In$_2$NP (P3m1) | LDA | density of states within about 0.2 eV of the Fermi energy: 0.127 states/eV per atom
delta-TiN, +1.5% strain along [111], no Poisson relaxation | LDA | density of states within about 0.2 eV of the Fermi energy: 0.431 states/eV per atom | mean Fermi velocity ⟨v$_F$⟩: 6.909 10⁵ m/s